| formula | system | theory | remark | minimum S-Ta distance between adsorbate S and surface Ta [Å] |
|---|---|---|---|---|
| BuSH adsorbed on bare cubic TaN(100), distorted | coverage 0.65 per nm², intact | vdW-DF2 | the thin slab distorts; the surface is metastable, as it has a lower form | 2.75 |